DFT results

alpha-cristobalite SiO2 (101) surface carrying 4.9 × 10¹⁴ single silanols/cm², band of the O-H stretch of OH bonded to Si (one mode per cell) at the reacting site before the step O-SiMe3* + HfCl4 → O-HfCl3* + SiMe3Cl (earlier: SiMe3(NMe2) binds at O-H and loses NMe2 as HNMe2), simulation cell of 1.6 nm² by rev-vdW-DF2 => average length of the stretching bonds 0.974 Å